crystal & symmetry & theory & bulk modulus B [GPa] \\
\hline
KNaTa$_{2}$O$_{6}$ & P4/mmm, tetragonal & SevenNet-0 (machine-learned potential) & 189 \\